DFT results

## MoS2, 6 layers, stacked AbA BcB CaC BcB AbA BcB, anion positions in capital letters, lowest atomic plane first
HSE06 on r2SCAN+rVV10 geometries results
remark: not checked against measurements
projected weight of the highest-energy valence band state on layer 6 from the bottom: 1 %
E_CBM(K) − E_vac (top side): -4.268 eV
projected weight of the lowest-energy conduction band state on layer 1 from the bottom: 0.00 %
projected weight of the lowest-energy conduction band state on layer 2 from the bottom: 0.00 %
projected weight of the lowest-energy conduction band state on layer 3 from the bottom: 0.00 %
projected weight of the lowest-energy conduction band state on layer 4 from the bottom: 0.00 %